(1̄11) surface of HfF₄, ligand transfer F* + AlCl(CH3)2 → Cl* + AlF(CH3)2, which hands Cl to a top Hf atom (originally bonded to 6 F), 1.78 nm² supercell; r²SCAN+rVV10; Bader charge of the reacting Hf atom at the transition state 2.85 e; Bader charge of the reacting F atom at the transition state -0.84 e; Bader charge of the reacting Al atom at the transition state 2.43 e; Bader charge of the reacting Cl atom at the transition state -0.68 e
monoclinic HfO₂(1̄11), bare, reaction AlMe2* → AlMe* + Me* (further dissociation; following AlMe3 → AlMe2* + Me*; the grafted Al is bonded to two O of the surface), cell area 1.31 nm²; r²SCAN+rVV10 (remark: charges from the smooth valence density); Bader charge on the reacting Hf atom in the transition state 2.60 e; Bader charge on the reacting O atom in the transition state -1.35 e; Bader charge on the reacting Al atom in the transition state 2.38 e; Bader charge on the reacting C atom in the transition state -0.55 e